Simulation summary

Formula	Space group	Case	Theory	Lowest zone-center optical phonon frequency (negative if imaginary) [cm⁻¹]
Ge1 La1 P1 Ru2	I4mm	+2% (001) biaxial strain	SevenNet-0 (machine-learned potential)	55.96